DFT results

Task: estimate the r²SCAN+rVV10 result for the band of the O-H stretch of weakly hydrogen-bonded OH bonded to Si (the higher in wavenumber of 2 such; one mode per cell) at the reacting site before the step O-HfI3* + H2S → O-HfI2(SH)* + HI (earlier: HfI4 binds at O-H and loses I as HI) on hydroxylated (101) face of α-cristobalite SiO2 with 4.9 OH nm⁻² present as single silanols (slab model with a cell area of 1.6 nm²) (remark: such values missed their lab check in r2SCAN+rVV10).
Answer: harmonic normal-mode frequency 3782 cm-1 and harmonic vibrational frequency upon H-to-D isotopic substitution 2755 cm-1